Simulation summary

Formula	Case	Functional	Remark	Quadrupole coupling C_Q of ⁶⁷Zn [MHz]	Field-gradient asymmetry η
amorphous In-Ga-Zn oxide (In:Ga:Zn = 1:3:6)	Zn atom (bonded to 5 O at 1.93 to 2.39 Å), defect-free, quenched sample 1	DFT (r2SCAN)	such values missed their lab check; a learned potential made the glass	22.3	0.59